Computed values

[HSE06] ZnInNO (space group No. 26): calculated VBM–CBM gap = 1.3 eV
[PBEsol] BaMgPtGe2 (space group I-4m2): in-plane ρ0 × λ (⊥ c) = 17.94 10⁻¹⁶ Ω m², ρλ along the c-axis = 21.48 10⁻¹⁶ Ω m², νH = 0.261, polycrystalline longitudinal sound velocity = 4.014 km/s, S-wave velocity of the polycrystalline material = 2.283 km/s, Debye temperature from elastic wave velocities = 271.6 K
[PBEsol] Ga4In2N4SbP (space group Cm): E_form = -0.1 eV atom⁻¹
[TM] SrMg₂SbBi (space group No. 156): hole eff. mass (directional harmonic avg.) = 0.209 m₀